Simulation summary

Ga2SbBr (R-3m) | DFT (r2SCAN) | DOS within ~0.2 eV of E<sub>F</sub> 0.426 states/eV per atom | average electron speed at the Fermi level 6.420 10⁵ m/s
VMoS<sub>4</sub>, 2D slab | optB86b-vdW | DOS within ~0.2 eV of E<sub>F</sub> 0.542 states/eV per atom
BaSrSi<sub>4</sub> (P2/m) | rSCAN | DOS within ~0.2 eV of E<sub>F</sub> 0.234 states/eV per atom
AgNaO (P4/mmm), at 2.5 GPa | DFT (r2SCAN) (remark: doubtful) | DOS within ~0.2 eV of E<sub>F</sub> 0.031 states/eV per atom
MnTaSe<sub>2</sub>Te<sub>2</sub> (P-6m2) | DFT (r2SCAN) (remark: not the ground state) | DOS within ~0.2 eV of E<sub>F</sub> 0.426 states/eV per atom | near-E<sub>F</sub> spin polarization -0.94 % | largest local magnetic moment (spin contribution) 3.433 μB
Mo<sub>4</sub>FeCoB<sub>4</sub> (P4/m), +2% biaxial strain in the (110) plane, other dimensions held | r2SCAN+rVV10 | DOS within ~0.2 eV of E<sub>F</sub> 0.527 states/eV per atom | near-E<sub>F</sub> spin polarization -3.14 % | largest local magnetic moment (spin contribution) 2.425 μB
Hf<sub>5</sub>Al<sub>2</sub>C<sub>3</sub> (R-3m), on the lattice of Ti5Al2C3 | DFT (r2SCAN) | DOS within ~0.2 eV of E<sub>F</sub> 0.250 states/eV per atom
TaNbCN (R3m), +2% biaxial strain in the (0001) plane, other dimensions held | DFT-PBEsol | DOS within ~0.2 eV of E<sub>F</sub> 0.301 states/eV per atom | average electron speed at the Fermi level 7.516 10⁵ m/s | E<sub>strained</sub> − E<sub>unstrained</sub> 19.37 meV per atom | average in-plane stress (tensile positive) 13.95 GPa
Li<sub>2</sub>NiAlO<sub>4</sub> (C2/m), +1.5% biaxial strain in the (001) plane | DFT-PBEsol | DOS within ~0.2 eV of E<sub>F</sub> 0.211 states/eV per atom | near-E<sub>F</sub> spin polarization 99.88 % | largest local magnetic moment (spin contribution) 0.733 μB | E<sub>strained</sub> − E<sub>unstrained</sub> 2.571 meV per atom | average in-plane stress (tensile positive) 3.805 GPa
Ni<sub>5</sub>Cd<sub>4</sub>Ga (P4/m) | DFT-PBE | DOS within ~0.2 eV of E<sub>F</sub> 0.585 states/eV per atom
RuIr (P-6m2), -3% biaxial strain in the (0001) plane | RPBE | DOS within ~0.2 eV of E<sub>F</sub> 0.886 states/eV per atom | average electron speed at the Fermi level 5.947 10⁵ m/s
WMo<sub>3</sub>N<sub>4</sub> (Imm2), -2.4% uniaxial strain along [001] | DFT (LDA) | DOS within ~0.2 eV of E<sub>F</sub> 0.509 states/eV per atom | E<sub>strained</sub> − E<sub>unstrained</sub> 10.52 meV per atom | uniaxial stress (tension positive) -14.44 GPa